First-principles data

According to r²SCAN+rVV10, a neutral vacancy on the S sublattice (VS) in Mo<sub>2</sub>SSe<sub>2</sub>Te (space group P-6m2, no. 187) (36 atoms per supercell, pure elements as reference) has a formation energy of 3.70 eV.

According to SG4, the (110) surface of HfTaC2 (space group P4/nmm) (4.5 Å film) has a density of states within about 0.2 eV of the Fermi level of 0.322 states/eV per atom.